Calculated properties

compound & system & theory & remark & result \\
\hline
intermediate of the gas-phase ligand exchange Al(CH3)2Cl + AlCl3 → Al(CH3)Cl2 + Al(CH3)Cl2 & singlet, with both the old and the new bonds & ωB97X-D3(BJ) & - & Al–C separation for the bond created by the reaction 2.06 angstrom; Al-C MBO (bond formed on reaction) 0.70 \\
gas-phase proton-transfer reaction Al(CH3)2Cl + CH3OH → Al(CH3O)(CH3)Cl + CH4 & - & ωB97X-D3(BJ) & - & first reactant's reacting Al–C bond length 1.94 angstrom; Mayer bond order of the reacting Al-C bond in the first reactant 1.10; q_Hirshfeld(Al) in the first reactant 0.58 e; r(H-O) for the reacting bond of reactant 2 0.96 angstrom; Mayer bond order in reactant 2 of the H–O bond involved in the reaction 0.98 \\
the gas-phase silylation Al(CH3)3 + SiH2Cl2 → Al(SiHCl2)(CH3)2 + CH4 & - & ωB97X-D3(BJ) & - & first reactant's reacting Al–C bond length 1.96 angstrom; Mayer bond order of the reacting Al-C bond in the first reactant 1.05; q_Hirshfeld(Al) in the first reactant 0.59 e; r(H-Si) for the reacting bond of reactant 2 1.47 angstrom; Mayer bond order in reactant 2 of the H–Si bond involved in the reaction 0.94 \\
gaseous AlMe(NH2)2 & name: diamido(methyl)aluminium & ωB97X-D3(BJ) & - & internuclear separation R(Al–C) 1.950 angstrom; centre-to-ligand Al–N distance 1.777 angstrom; θ_C-Al-N 121 °; N–Al–N angle 119 ° \\
the transition state of the gas-phase ligand exchange AlH(CH3)2 + SiH2I2 → AlH(CH3)I + SiH2ICH3 & singlet path & ωB97X-D3(BJ) & - & bond-breaking Al···C distance 2.11 angstrom; order of the breaking aluminum-carbon bond from Mayer analysis 0.55; bond-breaking Si···I distance 2.66 angstrom; order of the breaking silicon-iodine bond from Mayer analysis 0.72; length of the forming Al–I bond 2.60 angstrom; Al–I Mayer bond order (forming bond) 0.65 \\
gaseous AlMe(PH3) & name: methyl(phosphine)aluminium & ωB97X-D3(BJ) & - & internuclear separation R(Al–C) 2.016 angstrom; internuclear separation R(Al–P) 3.036 angstrom; θ_C-Al-P 78 ° \\
gaseous AlEt3(py) & py: pyridine & PBE0-D3(BJ) & - & r(Al-C) between the central atom and the ligand 1.989 angstrom; r(Al-N) between the central atom and the ligand 2.048 angstrom; intrinsic atomic orbital (IAO) charge of the central Al atom 1.01 e; q(Al) of the central atom from Bader analysis 2.34 e \\
exchange reaction AlH(CH3)2(g) + BH3(g) → AlH2(CH3)(g) + BH2CH3(g) & - & ωB97X-D3(BJ) & - & first reactant's reacting Al–C bond length 1.95 angstrom; Mayer bond order of the reacting Al-C bond in the first reactant 1.06; q_Hirshfeld(Al) in the first reactant 0.55 e; r(B-H) for the reacting bond of reactant 2 1.20 angstrom; Mayer bond order in reactant 2 of the B–H bond involved in the reaction 0.98; B Hirshfeld charge (reactant 2) 0.18 e \\
transition state of the gas-phase reaction Al(CH3CH(CH3)O)(CH3)2 + Si(NH2)(OSiH3)3 → Al(NHSi(OSiH3)3)(CH3CH(CH3)O)(CH3) + CH4 & singlet path; second reactant: a molecular model of an amino group on oxide; surface modeled: silicon oxynitride & ωB97X-D3(BJ) & - & bond-breaking Al···C distance 2.13 angstrom; order of the breaking aluminum-carbon bond from Mayer analysis 0.69; bond-breaking H···N distance 1.31 angstrom; order of the breaking hydrogen-nitrogen bond from Mayer analysis 0.34; length of the forming Al–N bond 1.92 angstrom; Al–N Mayer bond order (forming bond) 0.68 \\
gas-phase Al(CH3)3 + AlH3 ligand-exchange product complex before dissociation into AlH(CH3)2 and AlH2(CH3) & singlet & ωB97X-D3(BJ) & - & aluminum–carbon distance for the bond that the reaction cleaves 3.89 angstrom; aluminum-carbon bond order from Mayer analysis for the bond that the reaction breaks 0.00; aluminum–hydrogen distance for the bond that the reaction cleaves 1.73 angstrom; aluminum-hydrogen bond order from Mayer analysis for the bond that the reaction breaks 0.48; Al–H separation for the bond created by the reaction 1.75 angstrom; Al-H MBO (bond formed on reaction) 0.45 \\
gas-phase reaction Al(CH3CH(CH3)O)(CH3)2 + cyclo[OSiH2OSiH2OSiH2OSiH2] → Al(OSiH2OSiH2OSiH2OSiH2CH3)(CH3CH(CH3)O)(CH3) & second reactant: a molecular model of a siloxane ring of four Si; surface modeled: silica & ωB97X-D3(BJ) & the new group bends back onto the metal, which a surface may not allow & Al–C distance in the product (broken bond) 4.18 angstrom; Mayer bond order (MBO) of the cleaved Al–C bond in the product 0.00; product Al-O bond length (bond formed by the reaction) 1.73 angstrom; Mayer bond order (MBO) of the newly formed Al–O bond in the product 1.03; product Si-C bond length (bond formed by the reaction) 1.85 angstrom; Mayer bond order (MBO) of the newly formed Si–C bond in the product 1.16 \\
product complex of the gas-phase ligand exchange AlH(CH3)2 + AlH3 → AlH2(CH3) + AlH2(CH3) & singlet & ωB97X-D3(BJ) & - & Al–C separation for the bond created by the reaction 1.94 angstrom; Al-C MBO (bond formed on reaction) 1.11 \\
gas-phase insertion Al(CH3CH(CH3)O)(CH3)2 + SiCl2 → Al(CH3CH(CH3)O)(SiCl2CH3)(CH3) & - & ωB97X-D3(BJ) & - & first reactant's reacting Al–C bond length 1.95 angstrom; Mayer bond order of the reacting Al-C bond in the first reactant 1.08; q_Hirshfeld(Al) in the first reactant 0.61 e \\
reactant complex of the gas-phase ligand exchange RhCp(CO)2 + Al(CH3)3 → Rh(CH3)(CO)2 + Al(CH3)2Cp & singlet & ωB97X-D3(BJ) & - & Al–C separation for the bond created by the reaction 3.25 angstrom; Al-C MBO (bond formed on reaction) 0.00 \\
gaseous [Al(vinyl)Cl2]2 & - & PBE0-D3(BJ) & - & r(Al-C) between the central atom and the ligand 1.918 angstrom; shortest Al-Cl bond length (center to ligand) 2.096 angstrom; max. Al-Cl bond length (central atom to ligand) 2.284 angstrom; intrinsic atomic orbital (IAO) charge of the central Al atom 0.96 e; q(Al) of the central atom from Bader analysis 2.38 e; through-space distance between the two central atoms 3.212 angstrom \\
gaseous AlMe(NH2)⁻ & singlet, anion of: amido(methyl)aluminium & ωB97X-D3(BJ) & - & internuclear separation R(Al–C) 2.053 angstrom; internuclear separation R(Al–N) 1.853 angstrom; θ_C-Al-N 98 ° \\
intermediate of the gas-phase ligand exchange MoH2Cp2 + AlCl3 → MoH2CpCl + AlCpCl2 & singlet, with both the old and the new bonds & ωB97X-D3(BJ) & - & Al–C separation for the bond created by the reaction 1.95 angstrom; Al-C MBO (bond formed on reaction) 0.92 \\